Calculations on an O atom (bonded to 1 Ga and 4 Zn; 2.72 Å from the defect) at an O vacancy holding one H (charge +1; as H on metal; the missing O was bonded to 1 In, 1 Ga and 2 Zn; nearest metals Zn at 1.8 Å, Zn at 1.9 Å, In at 2.2 Å, Ga at 2.3 Å and Zn at 3.4 Å) in a-InGaZnO (In:Ga:Zn = 2:1:3) with HSE06 on r2SCAN geometries (remark: such values missed their lab check; a learned potential made the glass; the sign means little, as η is near 1) yield a ¹⁷O QCC (C_Q) of 1.18 MHz.